First-principles data

| Compound | Symmetry | System | Theory | Remark | Result |
|---|---|---|---|---|---|
| NiAl2 | I4/mmm | Zn substituting for Al, 1 in 18 | TPSS | - | mean density of states in a window of roughly ±0.4 eV centred on E_F 0.261 states/eV per atom |
| As4P | No. 8 | antimony atom occupying an arsenic lattice site (site 3 of 8), 1/24 substitution | PBEsol+D3(BJ) | - | mean density of states in a window of roughly ±0.4 eV centred on E_F 0.156 states/eV per atom |
| theta-TaN | P-6m2 | neutral H interstitial, 36-atom cell | MS2 | - | mean density of states in a window of roughly ±0.4 eV centred on E_F 0.081 states/eV per atom |
| TiMoSSe3 | No. 156 | neutral vacant sulfur site, supercell size: 24 atoms | PBE+D3(BJ) | - | mean density of states in a window of roughly ±0.4 eV centred on E_F 0.371 states/eV per atom |
| L12 Pd3Fe | - | chromium atom occupying an iron lattice site, 1/8 substitution | LDA (VWN) | - | mean density of states in a window of roughly ±0.4 eV centred on E_F 1.103 states/eV per atom; spin polarization near E_F -30.74 %; total spin magnetic moment of the cell 33.2 Bohr magnetons; max. atomic spin moment m_s 3.322 Bohr magnetons |
| Hf5CP2N2 | No. 8 | - | r²SCAN | - | mean density of states in a window of roughly ±0.4 eV centred on E_F 0.302 states/eV per atom; energy relative to the composition-weighted average of Hf5CN4 and Hf5CP4 in their I4/m forms 207.4 meV/atom |
| Ga2CO | P3m1 | - | GGA-PBE | - | mean density of states in a window of roughly ±0.4 eV centred on E_F 0.098 states/eV per atom |
| β-Ti3Au | - | indium atom occupying a gold lattice site, 1/8 substitution | MS2 | - | mean density of states in a window of roughly ±0.4 eV centred on E_F 1.037 states/eV per atom |
| PtTe | R-3m | neutral N interstitial, 28-atom cell | GGA-PBE | - | mean density of states in a window of roughly ±0.4 eV centred on E_F 0.446 states/eV per atom |
| Fe9Co7 | No. 221 | ruthenium atom occupying an iron lattice site (next to 8 Fe), Ru doping level: 11.1% | LDA | - | mean density of states in a window of roughly ±0.4 eV centred on E_F 1.045 states/eV per atom; spin polarization near E_F -38.89 %; total spin magnetic moment of the cell 33.8 Bohr magnetons; max. atomic spin moment m_s 2.631 Bohr magnetons |
| LiRuGa4 | P4/mmm | neutral Ga vacancy, 24-atom cell | GGA-PBE | - | mean density of states in a window of roughly ±0.4 eV centred on E_F 0.373 states/eV per atom |
| NbWS2Se2 | No. 25 | - | AM05 | doubtful | mean density of states in a window of roughly ±0.4 eV centred on E_F 0.448 states/eV per atom |
| AuGaAl | No. 119 | biaxially strained by +4.5% in the (001) plane | LDA | - | mean density of states in a window of roughly ±0.4 eV centred on E_F 0.298 states/eV per atom |
| hollandite KIr4O8 | No. 87 | neutral interstitial boron atom, supercell size: 26 atoms | GGA-PBE | - | mean density of states in a window of roughly ±0.4 eV centred on E_F 0.463 states/eV per atom |
| SnPb3Ge4 | No. 38 | - | GGA-PBE | - | mean density of states in a window of roughly ±0.4 eV centred on E_F 0.178 states/eV per atom; maximum zone-centre phonon frequency ω_max of the modelled cell 194.9 cm-1 |
| Ti8C5 | No. 166 | scandium atom occupying a titanium lattice site (3-fold site), 1/16 substitution | GGA-PBE | doubtful: the average over energy may be far from the value at the Fermi level itself, and can even change the other way | mean density of states in a window of roughly ±0.4 eV centred on E_F 0.535 states/eV per atom |
| Co2NiSi6 | C2/m | Pt substituting for Ni, 1 in 4 | optB88-vdW | - | mean density of states in a window of roughly ±0.4 eV centred on E_F 0.253 states/eV per atom |
| C15 LaNi2 | Fd-3m | - | GGA-PBE | - | mean density of states in a window of roughly ±0.4 eV centred on E_F 0.704 states/eV per atom |
| TiTaCN | R3m | S substituting for N, 1 in 7 | GGA-PBEsol | - | mean density of states in a window of roughly ±0.4 eV centred on E_F 0.344 states/eV per atom |
| NbWSe4 | No. 187 | bismuth atom occupying a selenium lattice site (next to 3 Nb), Bi doping level: 6.25% | vdW-DF-cx | - | mean density of states in a window of roughly ±0.4 eV centred on E_F 0.350 states/eV per atom |
| IrPdGe | P4/nmm | Zn substituting for Pd, 1 in 8 | GGA-PBEsol | - | mean density of states in a window of roughly ±0.4 eV centred on E_F 0.542 states/eV per atom |
| CsCl-type YZn | - | copper atom occupying a zinc lattice site, 1/16 substitution | SCAN | - | mean density of states in a window of roughly ±0.4 eV centred on E_F 0.778 states/eV per atom |
| Ga2Al3 | No. 12 | zinc atom occupying a gallium lattice site, 1/12 substitution | r²SCAN+D3(BJ)-ATM | doubtful | mean density of states in a window of roughly ±0.4 eV centred on E_F 0.342 states/eV per atom |
| HfNbCN | No. 160 | - | GGA-PBE | - | mean density of states in a window of roughly ±0.4 eV centred on E_F 0.325 states/eV per atom |
| CoNiSi4 | I41/amd | - | GGA-PBEsol | - | mean density of states in a window of roughly ±0.4 eV centred on E_F 0.190 states/eV per atom |
| 4H-Ag | - | - | SCC-DFTB (tight binding) | - | mean density of states in a window of roughly ±0.4 eV centred on E_F 0.327 states/eV per atom |
| Sr2TiTaO6 | P4/mmm | Bi substituting for Sr, 12.5% Bi | SCAN | - | mean density of states in a window of roughly ±0.4 eV centred on E_F 0.262 states/eV per atom |
| Ta4CN | No. 164 | sulfur atom occupying a carbon lattice site, 1/4 substitution | vdW-DF-cx | - | mean density of states in a window of roughly ±0.4 eV centred on E_F 0.406 states/eV per atom |
| Ti8N5 | P-4m2 | - | LDA | - | mean density of states in a window of roughly ±0.4 eV centred on E_F 0.571 states/eV per atom |
| ReO3 | No. 182 | biaxially strained by +1.5% in the (0001) plane | GGA-PBE | - | mean density of states in a window of roughly ±0.4 eV centred on E_F 0.277 states/eV per atom |
| ZrBe | No. 12 | - | GGA-PBE | - | mean density of states in a window of roughly ±0.4 eV centred on E_F 0.672 states/eV per atom; direction-averaged ω_p 3.441 eV; product of resistivity and electron mean free path, averaged over directions 15.27 10⁻¹⁶ Ω m² |
| Hf2ZrCN2 | No. 44 | -1% biaxial strain in the (001) plane, indexed on the ordered cell | LDA | - | mean density of states in a window of roughly ±0.4 eV centred on E_F 0.242 states/eV per atom |